DFT results

Within rSCAN, ZrTiO2 (P321, No. 150) (remark: doubtful: it includes the strain energy of another functional's geometry) is found to have an enthalpy of mixing ΔH_mix from the P-62m end members TiO and ZrO of 38.32 meV atom⁻¹.